First-principles data

Formula  Symmetry  Case  Theory  Enthalpy of formation [eV atom⁻¹]
CsKRb2S4  P3m1  -  r2SCAN+rVV10  -1.11
Ni2SbTe2  P63/mmc  -  DFT-r2SCAN  -0.27
3R-AgO2Sc  -  -  DFT-PBE  -2.27
RhPtAg2Cd4  P4/mmm  -  r2SCAN+rVV10  -0.18
K3Ni3MnO8  C2/m  -  r2SCAN+U  -1.41
Zr3O  P6322  -  DFT-r2SCAN  -1.51
CrO2Sr  Cmcm  -  r2SCAN+U  -2.50
Na2LiCuMo2O8  C2/m  -  DFT-r2SCAN  -2.02
TiVO4  Cmc21  -  r2SCAN+rVV10  -2.98
H5NO7Se2V  P21/m  -  DFT-r2SCAN  -1.11
AcAl5Ni2  Immm  -  DFT-r2SCAN  -0.60
LiCuMn3S4  Pban  -  DFT-PBE  -0.67
SrCaTc2O6  Pmc21  -  DFT-r2SCAN  -2.42
TaReTe  P4/nmm  no spin  DFT-PBE  0.09
B2CrMn  Pmc21  -  DFT-PBE  -0.48
LaN2  I4/mmm  -  DFT-PBE  -0.82